DFT results

With LAK ΔSCF on r2SCAN geometries, we obtain for an O atom (neighbours Zn at 1.86 Å (which has 3 O), Ga at 1.87 Å (4 O), Ga at 1.91 Å (4 O); 2.46 Å from the defect) at an O vacancy (charge 0; the missing O was bonded to 2 Ga and 2 Zn; nearest metals Ga at 1.4 Å, Zn at 1.6 Å, Zn at 2.3 Å, Ga at 2.4 Å and Zn at 3.5 Å) in amorphous InGaZnO4 (remark: not checked against measurements; a learned potential made the glass) an O 1s BE shift vs. mean O BE of the defect-free film of 0.95 eV.